We ran QSGW on ordered MgAl₀.₅Ga₁.₅O₄ (R3̄m) and found that its theoretical band gap is 7.2 eV. When Ca3MgHg4As4 (P1) is calculated with DFT (PBEsol), the theoretical band gap is 0.0 eV.